amorphous InGaZnO4 of low density (5.53 g/cm³), Ga atom (bonded to 4 O; 3.26 Å from the defect) at an O vacancy (charge +2; the missing O was bonded to 1 In and 3 Zn; nearest metals Zn at 2.1 Å, In at 2.2 Å, Zn at 2.7 Å, Zn at 2.8 Å and Ga at 3.3 Å)
functional: r2SCAN meta-GGA
remark: such values missed their lab check; a learned potential made the glass
⁷¹Ga quadrupolar coupling constant C_Q: -7.9 MHz
quadrupole asymmetry parameter η: 0.29